First-principles data

Task: estimate the PBEsol with a finer k-mesh on r²SCAN+rVV10 geometries result for a short-circuited Au(001)/PbZr₀.₅Ti₀.₅O₃(001)/Au(001) capacitor with a tetragonal P4mm film (16 cation planes thick, ending in (Zr,Ti)O2 below and PbO above, ordered alloy, fcc Au strained to fit the film, abrupt single-domain model, polarized away from the top interface) (remark: the same calculation in HSE06 missed its lab check; sensitive to the k-mesh).
Answer: Φn (P pointing away from the interface) 1.94 eV, n-type SBH (polarization into the interface) 0.39 eV, hole barrier Φh at the interface with negative bound polarization charge 0.48 eV and hole Schottky barrier height with polarization pointing toward the interface 2.03 eV

Q: What does r²SCAN+rVV10 give for a shorted capacitor of wurtzite Al0.67Sc0.33N (0001) between W(110) electrodes (8 cation planes thick, ordered alloy with zigzag chains of the rarer cation, bcc W strained to fit the film, abrupt single-domain model, with 1/3 N added for each outermost cation at its top interface, polarized toward the top interface) (remark: the same calculation in HSE06 missed its lab check)?
A: The Φn (P pointing away from the interface) is 0.96 eV, the n-type SBH (polarization into the interface) is 1.61 eV, the hole barrier Φh at the interface with negative bound polarization charge is 2.38 eV and the hole Schottky barrier height with polarization pointing toward the interface is 1.74 eV.

Q: What does PBEsol with a finer k-mesh on r²SCAN+rVV10 geometries give for a short-circuited TiN(111)/Hf₀.₅Zr₀.₅O₂(001)/TiN(111) capacitor with a polar Pca2_1 film and Ti-terminated electrodes (8 cation planes thick, ordered alloy, rock-salt TiN strained to fit the film, abrupt single-domain model, polarization counted from cubic fluorite, with Ti in place of all the outermost cations at its top interface, polarized away from the top interface) (remark: the same calculation in HSE06 missed its lab check; the film became distorted at an interface)?
A: The n-type SBH (polarization into the interface) is 0.34 eV.

Task: estimate the LDA on r²SCAN+rVV10 geometries result for an Ir(001) top electrode / P4mm BaTiO₃(001) / SrO-terminated SrRuO₃(001) bottom electrode stack under short-circuit conditions (film of 17 cation planes, TiO₂-terminated on both sides, cubic SrRuO₃ perovskite and fcc iridium adopting the film's in-plane lattice, abrupt single-domain model, polarized away from the top interface) (remark: the same calculation in HSE06 missed its lab check; sensitive to spin; a band edge is near the Fermi level in r2SCAN+rVV10, so carriers may spill into the film).
Answer: Φn (P pointing away from the interface) 0.28 eV, n-type SBH (polarization into the interface) -0.04 eV, hole barrier Φh at the interface with negative bound polarization charge 1.49 eV and hole Schottky barrier height with polarization pointing toward the interface 1.81 eV

Task: estimate the HSE06 band edges on the r²SCAN+rVV10 line-up result for a shorted FeCAP made of (111)-oriented Pca21 HfO₂ and Ru(0001) electrodes (6 cation planes thick, hcp Ru strained to fit the film, abrupt single-domain model, polarization counted from cubic fluorite, with 1/2 O added and 1/2 H added for each outermost cation at its top interface, polarized toward the top interface) (remark: this method missed its lab check).
Answer: Φn (P pointing away from the interface) 2.58 eV, n-type SBH (polarization into the interface) 2.81 eV, hole barrier Φh at the interface with negative bound polarization charge 3.56 eV and hole Schottky barrier height with polarization pointing toward the interface 3.33 eV

Q: What does LDA on r²SCAN+rVV10 geometries give for a shorted capacitor of wurtzite Al0.86B0.14N (0001) between Ti(0001) electrodes (8 cation planes thick, ordered alloy with zigzag chains of the rarer cation, hcp Ti strained to fit the film, single domain) (remark: the same calculation in HSE06 missed its lab check; an electrode reconstructed; an interface reacted)?
A: The Φn (P pointing away from the interface) is 1.35 eV, the n-type SBH (polarization into the interface) is 1.37 eV, the hole barrier Φh at the interface with negative bound polarization charge is 2.79 eV and the hole Schottky barrier height with polarization pointing toward the interface is 2.78 eV.

Task: estimate the r²SCAN+rVV10 result for FE KNbO₃ (tetragonal, P4mm, (001) orientation) between the Rh-terminated faces of two RhAl(001) electrodes shorted together (NbO₂-terminated bottom, KO-terminated top, 16 cation monolayers, CsCl-prototype RhAl electrodes strained to match the film, abrupt single-domain supercell, polarization pointing toward the top electrode) (remark: the same calculation in HSE06 missed its lab check; the electrode is strained by up to 5.6%; sensitive to the k-mesh; carriers spilled into the film in r2SCAN+rVV10, so barriers and fields reflect a pinned band edge, not the interface).
Answer: Φn (P pointing away from the interface) -0.02 eV, n-type SBH (polarization into the interface) -0.24 eV, hole barrier Φh at the interface with negative bound polarization charge 2.00 eV and hole Schottky barrier height with polarization pointing toward the interface 2.22 eV

Task: estimate the RPBE on r²SCAN+rVV10 geometries result for an Ir(001) top electrode / P4mm PbTiO₃(001) / SrO-terminated SrRuO₃(001) bottom electrode stack under short-circuit conditions (film of 17 cation planes, TiO₂-terminated on both sides, cubic SrRuO₃ perovskite and fcc iridium adopting the film's in-plane lattice, abrupt single-domain model, polarized away from the top interface) (remark: the same calculation in HSE06 missed its lab check; carriers spilled into the film in r2SCAN+rVV10, so barriers and fields reflect a pinned band edge, not the interface).
Answer: Φn (P pointing away from the interface) 0.43 eV, n-type SBH (polarization into the interface) -0.34 eV, hole barrier Φh at the interface with negative bound polarization charge 1.31 eV and hole Schottky barrier height with polarization pointing toward the interface 2.08 eV

Q: What does HSE06 band edges on the r²SCAN+rVV10 line-up give for a polar orthorhombic Hf₀.₅Zr₀.₅O₂(111) thin film (space group Pca2_1) with iridium (111) top and bottom electrodes shorted together (6 cation planes thick, ordered alloy, fcc Ir strained to fit the film, abrupt single-domain model, polarization counted from cubic fluorite, with 1/2 F added for each outermost cation at its top interface, polarized away from the top interface) (remark: this method missed its lab check)?
A: The Φn (P pointing away from the interface) is 2.77 eV, the n-type SBH (polarization into the interface) is 2.75 eV, the hole barrier Φh at the interface with negative bound polarization charge is 2.96 eV and the hole Schottky barrier height with polarization pointing toward the interface is 2.99 eV.

Task: estimate the RPBE on r²SCAN+rVV10 geometries result for a polar orthorhombic Hf₀.₅Zr₀.₅O₂(111) thin film (space group Pca2_1) with platinum (111) top and bottom electrodes shorted together (6 cation planes thick, ordered alloy, fcc Pt strained to fit the film, abrupt single-domain model, polarization counted from cubic fluorite, with Si in place of all the outermost cations at its top interface, polarized away from the top interface) (remark: the same calculation in HSE06 missed its lab check; an electrode reconstructed; rough, as the potential in the film isn't linear; the film became distorted at an interface).
Answer: Φn (P pointing away from the interface) 3.24 eV, n-type SBH (polarization into the interface) 2.22 eV, hole barrier Φh at the interface with negative bound polarization charge 0.72 eV and hole Schottky barrier height with polarization pointing toward the interface 1.74 eV

Task: estimate the HSE06 band edges on the r²SCAN+rVV10 line-up result for a shorted capacitor of wurtzite Al0.67Sc0.33N (0001) between Ti-ended TiN(111) electrodes (8 cation planes thick, ordered alloy with zigzag chains of the rarer cation, rock-salt TiN strained to fit the film, abrupt single-domain model, with 1/3 N removed and 1/3 O added for each outermost cation at its top interface, polarized toward the top interface) (remark: this method missed its lab check; the electrode is strained by up to 5.6%).
Answer: Φn (P pointing away from the interface) 0.97 eV, n-type SBH (polarization into the interface) 1.13 eV, hole barrier Φh at the interface with negative bound polarization charge 3.25 eV and hole Schottky barrier height with polarization pointing toward the interface 3.09 eV

Q: What does PBEsol with a finer k-mesh on r²SCAN+rVV10 geometries give for a tetragonal PbZr₀.₅Ti₀.₅O₃(001) film (space group P4mm) between two short-circuited SrO-terminated SrVO₃(001) electrodes (t = 17 cation planes, (Zr,Ti)O₂ at both ends, ordered alloy, cubic perovskite SrVO₃ electrode adopting the film lattice, abrupt interfaces, monodomain) (remark: the same calculation in HSE06 missed its lab check; sensitive to spin; carriers spilled into the film in r2SCAN+rVV10, so barriers and fields reflect a pinned band edge, not the interface)?
A: The Φn (P pointing away from the interface) is 1.38 eV, the n-type SBH (polarization into the interface) is -0.26 eV, the hole barrier Φh at the interface with negative bound polarization charge is 1.05 eV and the hole Schottky barrier height with polarization pointing toward the interface is 2.68 eV.

Task: estimate the LDA on r²SCAN+rVV10 geometries result for a shorted capacitor of wurtzite Al0.67Sc0.33N (0001) between Pt(111) electrodes (8 cation planes thick, ordered alloy with zigzag chains of the rarer cation, fcc Pt strained to fit the film, abrupt single-domain model, with Mo in place of the metal of the electrode's first plane at its top interface, polarized toward the top interface) (remark: the same calculation in HSE06 missed its lab check; an electrode reconstructed).
Answer: Φn (P pointing away from the interface) 1.46 eV, n-type SBH (polarization into the interface) 1.16 eV, hole barrier Φh at the interface with negative bound polarization charge 1.24 eV and hole Schottky barrier height with polarization pointing toward the interface 1.54 eV

Q: What does r²SCAN+rVV10 give for a short-circuited VN(111)/Al₀.₈₆B₀.₁₄N(0001)/VN(111) capacitor with a wurtzite film and V-terminated electrodes (thickness: 8 cation planes, alloy ordering: zigzag chains of the minority cation, electrodes: B1 VN strained to the film, domain state: single) (remark: the same calculation in HSE06 missed its lab check; an interface reacted; sensitive to spin)?
A: The Φn (P pointing away from the interface) is 2.16 eV, the n-type SBH (polarization into the interface) is 2.44 eV, the hole barrier Φh at the interface with negative bound polarization charge is 2.95 eV and the hole Schottky barrier height with polarization pointing toward the interface is 2.67 eV.

Task: estimate the LDA on r²SCAN+rVV10 geometries result for a short-circuited ZrN(111)/Zn₀.₆₇Mg₀.₃₃O(0001)/ZrN(111) capacitor with a wurtzite film and N-terminated electrodes (thickness = 8 cation planes, lower-concentration cation in ordered zigzag chains, misfit strain applied to the rock-salt ZrN electrodes, abrupt interfaces and a single domain assumed) (remark: the same calculation in HSE06 missed its lab check; an electrode reconstructed; a band edge is near the Fermi level in r2SCAN+rVV10, so carriers may spill into the film).
Answer: Φn (P pointing away from the interface) 0.56 eV, n-type SBH (polarization into the interface) -0.01 eV, hole barrier Φh at the interface with negative bound polarization charge 1.11 eV and hole Schottky barrier height with polarization pointing toward the interface 1.69 eV

Q: What does RPBE on r²SCAN+rVV10 geometries give for a shorted capacitor of tetragonal (P4mm) PbTiO3 (001) between Rh(001) electrodes (16 cation planes thick, ending in TiO2 below and PbO above, fcc Rh strained to fit the film, abrupt single-domain model, polarized away from the top interface) (remark: the same calculation in HSE06 missed its lab check; carriers spilled into the film in r2SCAN+rVV10, so barriers and fields reflect a pinned band edge, not the interface)?
A: The Φn (P pointing away from the interface) is 0.79 eV, the n-type SBH (polarization into the interface) is -0.39 eV, the hole barrier Φh at the interface with negative bound polarization charge is 0.92 eV and the hole Schottky barrier height with polarization pointing toward the interface is 2.10 eV.

Q: What does TASK on r²SCAN+rVV10 geometries give for a shorted capacitor of monoclinic (P21/c) ZrO2 (001) between RuAl(110) electrodes (8 cation planes thick, clamped to the polar phase's lattice, twofold axis a along the polar phase's long axis, CsCl-type RuAl strained to fit the film, abrupt single-domain model) (remark: the same calculation in HSE06 missed its lab check)?
A: The ΦBn averaged over both interfaces is 1.44 eV and the EF − E_VBM (mean of both interfaces) is 3.52 eV.

Q: What does r²SCAN+rVV10 give for a short-circuited Pt(001)/BaTiO₃(001)/Pt(001) capacitor with a tetragonal P4mm film (17 cation planes thick, ending in TiO2, fcc Pt strained to fit the film, abrupt single-domain model, with Nb in place of all the outermost cations at its top interface, polarized toward the top interface, reached by spontaneous reversal from the opposite polarity) (remark: the same calculation in HSE06 missed its lab check)?
A: The Φn (P pointing away from the interface) is 0.43 eV, the n-type SBH (polarization into the interface) is 0.70 eV, the hole barrier Φh at the interface with negative bound polarization charge is 1.80 eV and the hole Schottky barrier height with polarization pointing toward the interface is 1.53 eV.

Q: What does RPBE on r²SCAN+rVV10 geometries give for a shorted capacitor of wurtzite Al0.86Sc0.14N (0001) between Mo-ended MoN(0001) electrodes (8 cation planes thick, ordered alloy with zigzag chains of the rarer cation, NiAs-type MoN strained to fit the film, abrupt single-domain model) (remark: the same calculation in HSE06 missed its lab check)?
A: The Φn (P pointing away from the interface) is 1.32 eV, the n-type SBH (polarization into the interface) is 1.90 eV, the hole barrier Φh at the interface with negative bound polarization charge is 2.22 eV and the hole Schottky barrier height with polarization pointing toward the interface is 1.64 eV.

Task: estimate the LDA on r²SCAN+rVV10 geometries result for a shorted capacitor of tetragonal (P4mm) PbTiO3 (001) between Ru-ended RuAl(001) electrodes (16 cation planes thick, ending in TiO2 below and PbO above, CsCl-type RuAl strained to fit the film, abrupt single-domain model, polarized toward the top interface) (remark: the same calculation in HSE06 missed its lab check; the electrode is strained by up to 8.0%).
Answer: Φn (P pointing away from the interface) 0.54 eV, n-type SBH (polarization into the interface) 0.34 eV, hole barrier Φh at the interface with negative bound polarization charge 1.10 eV and hole Schottky barrier height with polarization pointing toward the interface 1.29 eV

Q: What does PBEsol with a finer k-mesh on r²SCAN+rVV10 geometries give for a RuAl(110)/FE-Hf₀.₅Zr₀.₅O₂(001) (Pca2_1)/RuAl(110) junction at zero bias (short circuit) (8 cation planes thick, ordered alloy, CsCl-type RuAl strained to fit the film, abrupt single-domain model, polarization counted from cubic fluorite, with 1/2 O removed and 1/2 N added for each outermost cation at its top interface, polarized away from the top interface) (remark: the same calculation in HSE06 missed its lab check)?
A: The Φn (P pointing away from the interface) is 1.42 eV, the n-type SBH (polarization into the interface) is 1.42 eV, the hole barrier Φh at the interface with negative bound polarization charge is 2.62 eV and the hole Schottky barrier height with polarization pointing toward the interface is 2.62 eV.

Task: estimate the PBEsol on r²SCAN+rVV10 geometries result for a shorted capacitor of polar (Pca21) Hf0.5Zr0.5O2 (001) between Ni(001) electrodes (10 cation planes thick, ordered alloy, fcc Ni strained to fit the film, abrupt single-domain model, polarization counted from cubic fluorite) (remark: the same calculation in HSE06 missed its lab check).
Answer: Φn (P pointing away from the interface) 1.72 eV, n-type SBH (polarization into the interface) 2.18 eV, hole barrier Φh at the interface with negative bound polarization charge 2.32 eV and hole Schottky barrier height with polarization pointing toward the interface 1.86 eV

Task: estimate the LDA on r²SCAN+rVV10 geometries result for a shorted capacitor of tetragonal (P4mm) PbZr0.5Ti0.5O3 (001) between Al(001) electrodes (16 cation planes thick, ending in (Zr,Ti)O2 below and PbO above, ordered alloy, fcc Al strained to fit the film, abrupt single-domain model, polarized away from the top interface) (remark: the same calculation in HSE06 missed its lab check).
Answer: Φn (P pointing away from the interface) 0.94 eV, n-type SBH (polarization into the interface) 0.39 eV, hole barrier Φh at the interface with negative bound polarization charge 1.41 eV and hole Schottky barrier height with polarization pointing toward the interface 1.95 eV

Q: What does spin-polarized r²SCAN+rVV10 on geometries relaxed without spin give for a polar orthorhombic Hf₀.₅Zr₀.₅O₂(111) thin film (space group Pca2_1) with rhodium (111) top and bottom electrodes shorted together (6 cation planes thick, ordered alloy, fcc Rh strained to fit the film, abrupt single-domain model, polarization counted from cubic fluorite, with 1 O added for each outermost cation at its top interface, polarized toward the top interface) (remark: the same calculation in HSE06 missed its lab check)?
A: The Φn (P pointing away from the interface) is 2.18 eV, the n-type SBH (polarization into the interface) is 2.96 eV, the hole barrier Φh at the interface with negative bound polarization charge is 2.43 eV and the hole Schottky barrier height with polarization pointing toward the interface is 1.65 eV.

Q: What does RPBE on r²SCAN+rVV10 geometries give for a shorted FeCAP made of (001)-oriented Pca21 Hf₀.₅Zr₀.₅O₂ and Mo(110) electrodes (thickness 8 cation planes, ordered alloy, bcc Mo electrodes strained onto the film, abrupt single-domain, P with respect to cubic fluorite, top interface with its first electrode layer replaced by Ru, P directed away from the top) (remark: the same calculation in HSE06 missed its lab check)?
A: The Φn (P pointing away from the interface) is 1.67 eV, the n-type SBH (polarization into the interface) is 1.32 eV, the hole barrier Φh at the interface with negative bound polarization charge is 2.47 eV and the hole Schottky barrier height with polarization pointing toward the interface is 2.82 eV.

Task: estimate the HSE06 band edges on the r²SCAN+rVV10 line-up result for a shorted FeCAP made of (001)-oriented Pca21 HfO₂ and Mo(110) electrodes (8 cation planes thick, bcc Mo strained to fit the film, abrupt single-domain model, polarization counted from cubic fluorite, with 1/2 O added for each outermost cation at its top interface, polarized toward the top interface) (remark: this method missed its lab check).
Answer: Φn (P pointing away from the interface) 2.26 eV, n-type SBH (polarization into the interface) 2.08 eV, hole barrier Φh at the interface with negative bound polarization charge 3.86 eV and hole Schottky barrier height with polarization pointing toward the interface 4.04 eV

Task: estimate the LDA on r²SCAN+rVV10 geometries result for a shorted capacitor with Ta-ended TaN(111) electrodes on both sides of monoclinic (P21/c) HfO₂ (001) (8 cation planes thick, clamped to the polar phase's lattice, twofold axis a along the polar phase's long axis, rock-salt TaN strained to fit the film, abrupt single-domain model) (remark: the same calculation in HSE06 missed its lab check).
Answer: ΦBn averaged over both interfaces 0.43 eV and EF − E_VBM (mean of both interfaces) 3.53 eV

Task: estimate the TASK on r²SCAN+rVV10 geometries result for a shorted capacitor of polar (Pca21) HfO2 (001) between W(110) electrodes (8 cation planes thick, bcc W strained to fit the film, abrupt single-domain model, polarization counted from cubic fluorite, with 1/2 H added for each outermost cation at its top interface, polarized away from the top interface) (remark: the same calculation in HSE06 missed its lab check).
Answer: Φn (P pointing away from the interface) 2.52 eV, n-type SBH (polarization into the interface) 2.85 eV, hole barrier Φh at the interface with negative bound polarization charge 3.33 eV and hole Schottky barrier height with polarization pointing toward the interface 3.00 eV

Task: estimate the LDA on r²SCAN+rVV10 geometries result for a short-circuited TiN(111)/ZrO₂(001)/TiN(111) capacitor with a polar Pca2_1 film and Ti-terminated electrodes (8 cation planes thick, rock-salt TiN strained to fit the film, abrupt single-domain model, polarization counted from cubic fluorite, with 1/2 F added for each outermost cation at its top interface, polarized away from the top interface) (remark: the same calculation in HSE06 missed its lab check; a band edge is near the Fermi level in r2SCAN+rVV10, so carriers may spill into the film; electrons in the film probably pin an interface's barrier).
Answer: Φn (P pointing away from the interface) 0.61 eV, n-type SBH (polarization into the interface) 0.26 eV, hole barrier Φh at the interface with negative bound polarization charge 3.22 eV and hole Schottky barrier height with polarization pointing toward the interface 3.57 eV

Q: What does PBEsol with a finer k-mesh on r²SCAN+rVV10 geometries give for the Pd(001)/w-Al₀.₆₇Sc₀.₃₃N(0001)/Pd(001) capacitor in short circuit (tFE = 8 cation layers, ordered alloy (minority-cation zigzag chains), Pd (fcc) strained to the FE, abrupt interfaces, single domain) (remark: the same calculation in HSE06 missed its lab check; the electrode is strained by up to 6.7%; an electrode reconstructed)?
A: The Φn (P pointing away from the interface) is 1.69 eV, the n-type SBH (polarization into the interface) is 1.20 eV, the hole barrier Φh at the interface with negative bound polarization charge is 0.95 eV and the hole Schottky barrier height with polarization pointing toward the interface is 1.45 eV.

Q: What does LDA on r²SCAN+rVV10 geometries give for a shorted FeCAP made of (001)-oriented Pca21 ZrO₂ and W(110) electrodes (8 cation planes, body-centred cubic W strained to fit the film, ideally sharp interfaces, monodomain, P taken relative to cubic fluorite, top interface with 1/2 N added and 1/2 O removed per outermost cation, P toward the top interface) (remark: the same calculation in HSE06 missed its lab check)?
A: The Φn (P pointing away from the interface) is 1.24 eV, the n-type SBH (polarization into the interface) is 1.07 eV, the hole barrier Φh at the interface with negative bound polarization charge is 2.57 eV and the hole Schottky barrier height with polarization pointing toward the interface is 2.75 eV.

Task: estimate the PBEsol with a finer k-mesh on r²SCAN+rVV10 geometries result for the Pt(111)/w-AlN(0001)/Pt(111) capacitor in short circuit (8 cation planes thick, fcc Pt strained to fit the film, abrupt single-domain model, with 1 N removed and 1 O added for each outermost cation at its top interface, polarized toward the top interface) (remark: the same calculation in HSE06 missed its lab check; an electrode reconstructed).
Answer: Φn (P pointing away from the interface) 2.89 eV, n-type SBH (polarization into the interface) 0.47 eV, hole barrier Φh at the interface with negative bound polarization charge 1.24 eV and hole Schottky barrier height with polarization pointing toward the interface 3.66 eV